## diffusion of the interstitial N along the Σ5 (210)[001] symmetric tilt grain boundary in CsCl-type RuAl
DFT (r2SCAN) results
remark: not checked against measurements
segregation energy relative to the same defect in bulk RuAl (negative = favourable): -0.13 eV